Calculated properties

LDA run on Sb2As2Te3 (Pm), at 1.5 GPa finished: electronic density of states near the Fermi level (within about 0.4 eV) = 0.181 states/eV per atom
PBEsol run on ordered Hf0.125Ti0.875S (No. 187) (remark: doubtful: the average over energy may be far from the value at the Fermi level itself, and can even change the other way) finished: electronic density of states near the Fermi level (within about 0.4 eV) = 0.296 states/eV per atom
r2SCAN run on Sc3Zn4Si4 (No. 71), under uniaxial strain of -3.6% in the [010] direction, other dimensions fixed finished: electronic density of states near the Fermi level (within about 0.4 eV) = 0.395 states/eV per atom, E_strained − E_unstrained = 12.54 meV per atom, uniaxial normal stress (compression negative) = -6.966 GPa
HISS run on Sc6GeTe3Se2 (No. 12), at the lattice parameters of Y6GeTe3Se2 finished: electronic density of states near the Fermi level (within about 0.4 eV) = 0.446 states/eV per atom
r2SCAN run on Ti2CrCoPt2Al2 (No. 22) (remark: doubtful) finished: electronic density of states near the Fermi level (within about 0.4 eV) = 0.390 states/eV per atom, near-EF spin polarization = 56.32 %, largest atomic spin magnetic moment = 1.459 Bohr magnetons
BEEF-vdW run on TiPtSe4 (No. 164), at the lattice parameters of TiPtS4 finished: electronic density of states near the Fermi level (within about 0.4 eV) = 0.314 states/eV per atom
PBEsol run on Co5CuTi6 (Cmmm), +2% biaxial strain in the (100) plane finished: electronic density of states near the Fermi level (within about 0.4 eV) = 1.141 states/eV per atom, near-EF spin polarization = 9.26 %, largest atomic spin magnetic moment = 0.736 Bohr magnetons, E_strained − E_unstrained = 7.496 meV per atom, average of the two in-plane principal stresses (tension taken as positive) = 4.631 GPa
r2SCAN run on Y5Ti3N8 (I4/mmm), C2/m order with 58% unlike pairs finished: electronic density of states near the Fermi level (within about 0.4 eV) = 0.277 states/eV per atom, energy difference ΔE with respect to the R-3m ordered configuration = 72.07 meV per atom
HSE06 run on NbSn4S8Se2 (No. 156), shear strain of +1.5% between the [11-20] and [0001] directions finished: electronic density of states near the Fermi level (within about 0.4 eV) = 0.113 states/eV per atom
PBEsol run on Ba2MnS4 (No. 69) (remark: not the ground state) finished: electronic density of states near the Fermi level (within about 0.4 eV) = 0.567 states/eV per atom, largest atomic spin magnetic moment = 2.776 Bohr magnetons
r2SCAN run on Cu2CdGeTe4 (Ama2) finished: electronic density of states near the Fermi level (within about 0.4 eV) = 0.384 states/eV per atom, energy difference ΔE with respect to the I-42m ordered configuration = 66.48 meV per atom
r2SCAN+rVV10 run on ordered Ta0.5Nb0.5Ni2 (No. 164) finished: electronic density of states near the Fermi level (within about 0.4 eV) = 1.237 states/eV per atom
SG4 run on Y8P4TeSe3 (Imm2), at 0.5 GPa finished: electronic density of states near the Fermi level (within about 0.4 eV) = 0.353 states/eV per atom
PBEsol run on CrAu6In (No. 123), without spin polarization finished: electronic density of states near the Fermi level (within about 0.4 eV) = 1.119 states/eV per atom, ΔE vs. ferromagnetic start = 1491 meV per Cr atom
r2SCAN run on Mg5FeNi2O8 (No. 123) (remark: not the ground state) finished: electronic density of states near the Fermi level (within about 0.4 eV) = 0.134 states/eV per atom, near-EF spin polarization = -99.06 %, shear modulus (VRH average) = 106.5 GPa, VRH Young's modulus = 267.3 GPa, C11 = 304.1 GPa, C12 = 120.2 GPa
r2SCAN run on LaMnAl6 (No. 123), without spin polarization finished: electronic density of states near the Fermi level (within about 0.4 eV) = 0.746 states/eV per atom, energy referenced to the solution from a ferromagnetic initial guess = 964.4 meV per Mn atom
vdW-DF-cx run on SrAg2BiF8 (P-1) finished: electronic density of states near the Fermi level (within about 0.4 eV) = 0.531 states/eV per atom
r2SCAN run on HfTiZr2O2 (P1), at 4.5 GPa finished: electronic density of states near the Fermi level (within about 0.4 eV) = 0.317 states/eV per atom
PBEsol run on Be8HfTa3 (Fmmm) finished: electronic density of states near the Fermi level (within about 0.4 eV) = 0.356 states/eV per atom, shear modulus (VRH average) = 140.4 GPa, VRH Young's modulus = 328.4 GPa, ν_VRH = 0.169, polycrystalline longitudinal sound velocity = 6.099 km/s, transverse sound velocity vt of the polycrystalline aggregate = 3.848 km/s
mBEEF run on Sr2ZrPdO6 (No. 123), P4/mmm configuration, 33% heteroatomic pairs finished: electronic density of states near the Fermi level (within about 0.4 eV) = 0.602 states/eV per atom
r2SCAN+rVV10 run on V4SeTe7 (P3m1), on the lattice of Mo4SeTe7 finished: electronic density of states near the Fermi level (within about 0.4 eV) = 0.284 states/eV per atom, near-EF spin polarization = 15.03 %, largest atomic spin magnetic moment = 1.212 Bohr magnetons
r2SCAN run on CrPt9Ag2 (P4/mmm), spins ferromagnetic finished: electronic density of states near the Fermi level (within about 0.4 eV) = 0.937 states/eV per atom, near-EF spin polarization = 18.67 %, largest atomic spin magnetic moment = 3.106 Bohr magnetons
r2SCAN+rVV10 run on ordered Y3Ag2Al0.5Ga0.5 (No. 12), +2.4% biaxial strain parallel to (010), zero out-of-plane strain finished: electronic density of states near the Fermi level (within about 0.4 eV) = 0.745 states/eV per atom
AM05 run on CaGaP2O8 (C2/m), on the lattice of BaGaP2O8 finished: electronic density of states near the Fermi level (within about 0.4 eV) = 0.663 states/eV per atom